Calculated properties

- Hf2ZrFe9 (R-3m), neutral Fe vacancy (site 2 of 3), 36-atom cell: PBEsol mean outward relaxation of the nearest neighbours around the defect -0.075 Å, maximum host-atom displacement Δr_max 0.147 Å
- Hg3Se2Te3Zn2 (Cm, no. 8), neutral vacancy on the Te sublattice (site 3 of 3), periodic cell with 30 atoms: r²SCAN mean outward relaxation of the nearest neighbours around the defect -0.193 Å, maximum host-atom displacement Δr_max 0.923 Å
- CaRh2Y (P4/mmm, no. 123), neutral vacancy on the Ca sublattice, periodic cell with 32 atoms: r²SCAN mean outward relaxation of the nearest neighbours around the defect -0.045 Å, maximum host-atom displacement Δr_max 0.171 Å
- Ag2Cu3Al2 (R3m), neutral Cu vacancy (next to 6 Al and 6 Cu), 28-atom cell: r²SCAN mean outward relaxation of the nearest neighbours around the defect -0.012 Å, maximum host-atom displacement Δr_max 0.061 Å
- MoS5Te3W3 (Cm, no. 8), neutral W-on-Te antisite defect (site 3 of 3), periodic cell with 24 atoms: r²SCAN+D3(BJ) mean outward relaxation of the nearest neighbours around the defect -0.150 Å, maximum host-atom displacement Δr_max 0.160 Å
- LaZrTaN3 (P21/m), neutral La vacancy, 24-atom cell: r²SCAN mean outward relaxation of the nearest neighbours around the defect 0.074 Å, maximum host-atom displacement Δr_max 0.186 Å
- molybdenum mononitride (MoN) (P6_3/mmc, no. 194), neutral vacancy on the N sublattice, periodic cell with 32 atoms: r²SCAN mean outward relaxation of the nearest neighbours around the defect -0.013 Å, maximum host-atom displacement Δr_max 0.058 Å
- In4Al2P5As (Cm), neutral As-on-P antisite (site 4 of 5), 48-atom cell: HSE06 mean outward relaxation of the nearest neighbours around the defect 0.061 Å, maximum host-atom displacement Δr_max 0.070 Å